According to r2SCAN, HgMgBa6 (I4/mmm, No. 139) has a density of 4.138 g/cm3, a mean nearest-neighbour (NN) spacing of 3.824 Å, an a-axis length of 6.116 Å, a c-axis length of 22.51 Å and a mean bond length between the Hg site and its 8 nearest neighbours of 3.656 Å. According to r2SCAN, Sc4ZrLi5 (P4/mmm) has a density of 2.441 g/cm3, a mean nearest-neighbour (NN) spacing of 2.990 Å, an a-axis length of 3.462 Å, a c-axis length of 17.36 Å and a mean bond length between the Li site and its 8 nearest neighbours of 3.001 Å. According to PBEsol, PtRuMoNb (F-43m, No. 216) has a density of 13.18 g/cm3, a mean nearest-neighbour (NN) spacing of 2.707 Å, an a-axis length of 6.252 Å and a mean bond length between the Pt site and its 8 nearest neighbours of 2.707 Å. At the r2SCAN level, Pb2Ru (P4/mmm, No. 123) shows a density of 11.94 g/cm3, a mean nearest-neighbour (NN) spacing of 2.884 Å, an a-axis length of 3.293 Å, a c-axis length of 6.612 Å and a mean bond length between the Pb site and its 5 nearest neighbours of 2.949 Å. At the r2SCAN level, SnSeS (P4/mbm, No. 127) shows a density of 5.247 g/cm3, a mean nearest-neighbour (NN) spacing of 2.510 Å, an a-axis length of 6.264 Å, a c-axis length of 7.413 Å and a mean bond length between the Sn site and its 8 nearest neighbours of 3.092 Å. At the r2SCAN level, Cu5Au (Pmmn, No. 59) shows a density of 11.33 g/cm3, a mean nearest-neighbour (NN) spacing of 2.543 Å, an a-axis length of 3.655 Å, a length of lattice vector b of 7.857 Å, a c-axis length of 5.254 Å and a mean bond length between the Cu site and its 12 nearest neighbours of 2.606 Å. According to PBEsol, CoMoTiMn (P4mm, No. 99) has a density of 8.177 g/cm3, a mean nearest-neighbour (NN) spacing of 2.512 Å, an a-axis length of 2.991 Å, a c-axis length of 5.851 Å and a mean bond length between the Mn site and its 14 nearest neighbours of 2.719 Å. At the PBEsol level, FeIr2Ga3 (P4/mmm) shows a density of 13.84 g/cm3, a mean nearest-neighbour (NN) spacing of 2.537 Å, an a-axis length of 2.959 Å, a c-axis length of 8.900 Å and a mean bond length between the Ir site and its 8 nearest neighbours of 2.610 Å. At the PBEsol level, Ag3Pt4 (I4/mmm, No. 139) shows a density of 16.76 g/cm3, a mean nearest-neighbour (NN) spacing of 2.763 Å, an a-axis length of 2.763 Å, a c-axis length of 28.65 Å and a mean bond length between the Pt site and its 12 nearest neighbours of 2.792 Å. According to r2SCAN, Ag2ScCaGe2 (P-3m1, No. 164) has a density of 6.003 g/cm3, a mean nearest-neighbour (NN) spacing of 2.757 Å, an a-axis length of 4.456 Å, a c-axis length of 7.176 Å and a mean bond length between the Ag site and its 3 nearest neighbours of 2.574 Å. At the r2SCAN level, CoNiHf3Si4 (Cm) shows a density of 9.497 g/cm3, a mean nearest-neighbour (NN) spacing of 2.393 Å, an a-axis length of 9.689 Å, a length of lattice vector b of 3.894 Å, a c-axis length of 7.482 Å and a conventional unit cell angle β of 108.6 degrees. At the r2SCAN level, Ag2GeSiTe4 (Aem2, No. 39) shows a density of 5.316 g/cm3, a mean nearest-neighbour (NN) spacing of 2.638 Å, an a-axis length of 8.929 Å, a length of lattice vector b of 9.040 Å and a c-axis length of 12.80 Å.